First-principles data

LaTaO4 (Cmc21), +3% biaxial strain in the (100) plane, other dimensions held | GGA-PBEsol | computed band gap Eg 3.5 eV
NaAlSnTeSe3 (P1), at 4 GPa | HSE12 | computed band gap Eg 2.9 eV
InScY2N4 (Pmmm) | DFT-LDA | computed minimum direct band gap 0.600 eV
BaSrAu4 (P6/mmm) | HSE (remark: doubtful: it includes the strain energy of another functional's geometry) | formation energy per atom -0.7 eV atom⁻¹
Cu5As (Cmmm) | HSE | computed band gap Eg 0.0 eV
Ra2SrS3 (Immm) | HSE (remark: without LO-TO splitting) | highest-frequency Γ mode without LO–TO splitting 211 cm⁻¹
Al3Au5PdZr3 (Imm2) | GGA-PBEsol | volume 17 A^3/atom
TaNaOCl4 (C2) | r²SCAN+D3(BJ) | bulk modulus B0 24 GPa